DFT results

PET-OMAD-S (machine-learned potential) predicts that Mo2ZnC [R3m] has a bulk elastic modulus of 172 GPa.

SevenNet-0 (machine-learned potential) predicts that NaO [Cmce] has a bulk elastic modulus of 44 GPa.

PET-OMat-S (machine-learned potential) gives CaSn4Se5 [R-3m] a bulk elastic modulus of 46 GPa.

SevenNet-0 (machine-learned potential) predicts that BaFeSbO6 [P312] has a bulk elastic modulus of 67 GPa.

PET-MAD-S 1.6 (machine-learned potential) gives VWB4 [Pmmm] a bulk elastic modulus of 252 GPa.

PET-OMat-S (machine-learned potential) gives Ta2WO8 [Cm] a bulk elastic modulus of 185 GPa.

SevenNet-0+D3(BJ) (machine-learned potential) gives ScInGaAlSe6 [R3] a bulk elastic modulus of 40 GPa.

PET-OMat-S (machine-learned potential) predicts that IrPt4Al5 [P4/mmm] has a bulk elastic modulus of 189 GPa.

SevenNet-0 (machine-learned potential) gives Cs4Ta3NbO12 [Im-3m] a bulk elastic modulus of 175 GPa.

DFT-PBEsol gives AlInS2 [R-3m] a bulk elastic modulus of 63 GPa.

PET-MAD-S 1.6 (machine-learned potential) gives Zr3TaC4 [Pm-3m] a bulk elastic modulus of 218 GPa.

DFT (r2SCAN) gives Cu7Sb [Fm-3m] a bulk elastic modulus of 137 GPa.

BLYP gives Ca3AsBrCl2 [P4/mmm] a bulk elastic modulus of 35 GPa.

PET-OMat-S (machine-learned potential) gives MoPt3Co2 [P-6m2] a bulk elastic modulus of 216 GPa.

MACE-MPA-0 (machine-learned potential) predicts that Sc5Ga2C3 [R-3m] has a bulk elastic modulus of 80 GPa.

DFT-PBEsol predicts that SrVS3 [Pm-3m] (lattice fixed to that of SrSiS3) has a bulk elastic modulus of 88 GPa.

DFT (r2SCAN) gives plutonium monosulphide [Pm-3m] a bulk elastic modulus of 90 GPa. In the lab, PuS (Fm-3m) shows a bulk modulus of 119 GPa.

DFT-PBEsol predicts that Au3NbS2Se2 [Cmm2] has a bulk elastic modulus of 40 GPa.

PET-OMat-S (machine-learned potential) gives Sn4Co2PdNi [Amm2] a bulk elastic modulus of 96 GPa.

SevenNet-l3i5 (machine-learned potential) gives Mo2TiCrN4 [Imma] a bulk elastic modulus of 276 GPa.

DFT-PBEsol gives Au2SiSe3 [Cc] a bulk elastic modulus of 30 GPa.

hybrid DFT (HSE06) gives KHI2 [R-3m] a bulk elastic modulus of 7 GPa.

DFT (r2SCAN) predicts that EuAuP [I-4m2] has a bulk elastic modulus of 79 GPa.

DFT-PBEsol predicts that CdPb4Se5 [I4/mmm] has a bulk elastic modulus of 53 GPa.